clean (100) face of TiN versus amorphous Si3N4 carrying 4.3 NH2 and 4.3 NH groups per square nanometer, initial uptake of bis(ethylcyclopentadienyl)ruthenium after the inhibitor dichlorodimethylsilane (100 Pa; a layer with a one-molecule gap in each cell wherever it stays), under 10 Pa of precursor
functional: transition-state theory on optB88-vdW//r²SCAN+rVV10 (no better than guessing on published processes)
remark: r2SCAN+rVV10 missed its lab check on sticking probabilities; first steps on ideal surfaces, not a film's selectivity; one patch of a glass that a learned potential made; the slab has a lower form; this approach missed its lab check on selectivity; uptake on TiN(100) may be too high
orders of magnitude in uptake-rate ratio, TiN(100) over Si3N4, at 150 °C: 22.7